Calculated properties

When PdSe (P42/m) is measured, a = 6.733 Å (B34, PdS type) and the density is 7.8 g/cm³. GGA-PBE predicts that PdSe (P42/m) has a lattice constant a of 6.838 Å, a lattice constant c of 7.010 Å, a density of 7.513 g/cm³, a mean distance to the nearest neighbour of 2.469 Å and a shortest distance from Pd to another atom of 2.460 Å.
GGA-PBE gives a 2D form of NbReS4 an electron affinity of 4.49 eV.
GGA-PBE gives LuYTi2O6 (P4/mmm) a volume of 11.6 Å³/atom.
GGA-PBEsol gives Al6PAs2Sb3 (P3m1) a theoretical smallest direct gap of 0.424 eV.